DFT results

Q: What does dielectric-dependent range-separated hybrid r²SCAN give for S on Zr's site in free-standing monolayer 1T-ZrS2 (remark: an unsure charge correction; such values missed their lab check)?
A: The transition level (0/2+) above Ev is 0.57 eV, the transition level (0/2+) below Ec is 2.29 eV and the absolute (+2/0) transition level (vacuum level = 0) is -6.93 eV.

Task: estimate the rev-vdW-DF2//r²SCAN+rVV10 result for the etch step (*Ge)(*GeH)(*Si)Si(OH) + HF(g) → (*Ge)(*GeH)SiF(OH) + *SiH (HF breaking the Si-Si back bond) on Si0.5Ge0.5(100) fully covered by OH–Si–Ge–H dimers, with the adsorbates on alternating sides of the row (reacting Si initially bonded to O (1.66 Å), Si (2.36 Å), Ge (2.40 Å) and Ge (2.47 Å), breaking the 2.36 Å bond, cell area 1.22 nm²) (remark: not checked against measurements; one random arrangement of the alloy).
Answer: adsorption energy ΔE_ads of the unreacted species (more negative = more strongly bound) -0.69 eV and energy of the product state with respect to the non-interacting reactants -0.91 eV

Task: estimate the r²SCAN on PBEsol geometries result for a random distribution of C on the Si sublattice of NiSi in Pnma, #62 (6.2 defects per 100 lattice sites, i.e. 12% of the Si sublattice).
Answer: estimated relative weight of Ni states in the Fermi-level PDOS 80 %, estimated relative weight of Si states in the Fermi-level PDOS 16 % and estimated relative weight of C states in the Fermi-level PDOS 4 %

Q: What does RPBE on r²SCAN geometries give for an extra Ta atom in amorphous Ti42Si8N50 (relaxed from the largest voids, mean over sites) (remark: the same calculation in r2SCAN missed its lab check; a learned potential made the glass; single hops understate the barrier to diffusion)?
A: The migration barrier of the lowest-energy single hop, relative to its starting site is 1.74 eV and the formation energy of the saddle-point configuration of the lowest-barrier hop, with μ_Ta = E(bulk Ta) is 1.75 eV.

Q: What does HISS give for missing O atom near the interface of amorphous HfO2 with amorphous Al2O3 (1.9 Å into the amorphous HfO2 from interface 1, total charge +1, reaction: H in the O vacancy → the vacancy + H on a nearby anion) (remark: one path at one site in one model; not checked against measurements)?
A: The ETS − EIS is 3.40 eV, the reverse activation energy is 0.56 eV and the energy of the final state relative to the initial state is 2.84 eV.

Task: estimate the rev-vdW-DF2 result for the reaction cyclo[C(CHCH3)CHCHCHCHCH]* → cyclo[C(CHCH2)CHCHCHCHCH]* + H* on Ru(0001) precovered with 2.0 CN per nm² (cell cross-section 1.02 nm^2) (remark: not checked against measurements).
Answer: reaction energy for separately adsorbed reactants and products -0.33 eV

Q: What does TASK give for a Ga dangling bond (backed by three N) with added Cl near the interface of Al2O3 on Al0.25Ga0.75N(0001) (Ga-face Al0.25Ga0.75N(0001)/Al2O3, interface no. 1, 0.8 Å on the Al0.25Ga0.75N side) (remark: one site in one model; one charge is only metastable; a lower structure may be missing; the same calculation in HSE06 missed its lab check)?
A: The Et − Ev (+1/0), Al0.25Ga0.75N is -0.52 eV.

Q: What does rev-vdW-DF2 give for the reaction Cu(acac)2* → Cu(CH3C(O)CHC(CH2)O)(acac)* + H* on Al-terminated θ-CuAl2(001) (acac: acetylacetonate) (remark: it probably has a faster way to split)?
A: The TS C···H distance (bond cleavage) is 1.62 Å, the rigid-slab imaginary frequency at the first-order saddle point, given as a positive number is 1008 cm-1, the net atomic Bader charges summed over the adsorbate in the transition state is -3.13 e and the ΔE_ZPE‡ for the forward reaction is -0.15 eV.

Q: What does r²SCAN+rVV10 give for adsorbed W(CO)6 on a fluorinated monoclinic HfO2 (-111) surface carrying 18.3 F atoms per nm² (non-dissociative adsorption, θ = 0.76 nm⁻²) (remark: the surface is metastable, as it has a lower form; a bond of the surface opens)?
A: The length of the shortest adsorbate-to-surface O-Hf bond is 2.43 Å, the largest-magnitude change in W-C bond length on adsorption (signed) is -0.059 Å and the largest-magnitude change in C-O bond length on adsorption (signed) is 0.024 Å.

Task: estimate the PBEsol on r²SCAN geometries result for Li impurity in Ti5Si3 in P63/mcm, #193 (chemical potentials bounded by the elemental phases or spontaneous vacancy formation, competing compounds not considered) (remark: not checked against measurements).
Answer: activation energy for interstitial diffusion at equilibrium under Ti-rich conditions, referenced to the most stable site 0.65 eV and activation energy for interstitial diffusion at equilibrium under Si-rich conditions, referenced to the most stable site 1.89 eV

Task: estimate the r²SCAN+rVV10 result for the reaction O-H* + O-MoF5* → (O)2MoF4* + HF (later ligand exchange; following O-H* + MoF6 → O-MoF5* + HF; the grafted Mo is bonded to one O and one OH of the surface) on a-InGaZnO4 surface, OH coverage 6.9 nm⁻² (periodic surface cell, 1.16 nm²) (remark: one patch of a glass that a learned potential made).
Answer: TS distance between the H and F atoms that become bonded 1.25 Å, TS bond length of the O–H bond that is cleaved 1.12 Å, TS bond length of the Mo–F bond that is cleaved 2.30 Å and lower bound on ν‡ (imaginary mode, absolute value) 528 cm-1

Q: What does ωB97M-V//r²SCAN+rVV10 give for HfCp(NMe2)3 adsorbed on Si(111), with one CH3 on each top Si atom (non-dissociative adsorption, θ = 0.87 nm⁻²) (remark: not checked against measurements)?
A: The adsorption energy (negative if bound) is -0.67 eV.

Q: What does DFT (r2SCAN) give for an ordered alloy with scandium at a site fraction x = 1/4 on the aluminum sublattice of AlN in P63mc, #186 (wurtzite phase, neutral Al3ScN4 cell with P3m1 symmetry, Sc ordered in complete (0001) layers, under uniaxial tensile stress along [0001])?
A: The true axial stress σt under 15% tensile strain is 35.2 GPa, the true axial stress σt under 16.5% tensile strain is 35.5 GPa, the true axial stress σt under 17.5% tensile strain is 35.5 GPa, the true axial stress σt under 18.8% tensile strain is 34.3 GPa and the true axial stress σt under 20% tensile strain is 30.9 GPa.

Q: What does hybrid DFT (HSE06) give for V_O-N_O in m-ZrO2 (charge 0, spin 1/2, on the O site with 4 Zr at a mean 2.21 Å and the O site with 3 Zr at a mean 2.09 Å, about C1 symmetry, nucleus: O with 3 Zr at 2.06 to 2.15 Å, 3.61 Å from the atom with the most spin)?
A: The site-projected net spin of p character (PAW sphere) is 0.012 electrons.

Task: estimate the r²SCAN+rVV10 result for a Pca2_1 Hf0.5Zr0.5O2 (001) slab in vacuum (6 cation layers) (polar axis c, Hf and Zr in alternate planes, at +1.5% biaxial strain, with 1 × (OH⁻ added on the positive face and H⁺ added on the negative face) per 27 Å² cell) (remark: not checked against measurements).
Answer: average metal–oxygen bond distance for O bonded to 2 cations at the negatively poled surface 2.01 Å, mean Bader charge on O atoms coordinated to 2 cations on the negatively poled surface -1.23 e, average metal–oxygen bond distance for O bonded to 3 cations at the negatively poled surface 2.18 Å, mean Bader charge on O atoms coordinated to 3 cations on the negatively poled surface -1.35 e, average metal–oxygen bond distance for O bonded to 4 cations at the negatively poled surface 2.18 Å and mean Bader charge on O atoms coordinated to 4 cations on the negatively poled surface -1.33 e

Task: estimate the r²SCAN+rVV10 result for polar orthorhombic (Pca21) Hf0.5Zr0.5O2 ((001) film at +1% biaxial strain, one quasi-random Hf16Zr16O64 cell, uniform polarization reversal through the tetragonal structure) (remark: this method missed its lab check; real films switch at far lower fields).
Answer: ideal coercive field from the steepest point of the switching energy profile, forward 13.9 MV/cm and ideal coercive field from the steepest point of the switching energy profile, backward 13.8 MV/cm